## AlNaFr2Cl6(110) surface [Fm-3m], 14.6 Å thick film
HSE06 results
average nearest-neighbour interatomic distance: 2.635 angstrom
film thickness (nucleus to nucleus): 14.25 angstrom
smallest interatomic separation: 2.231 angstrom

## GaAl3Au4Zr4 [P-43m]
HSE06 results
volume per atom: 20.6 Å3/atom

## Pt5In3 [Pbam]
r2SCAN results
Debye temperature from elastic constants: 215.8 K

## In3Se4 [Fd-3m]
rSCAN results
density of electronic states g(E) within roughly 0.4 eV on either side of the Fermi level: 0.321 states/eV per atom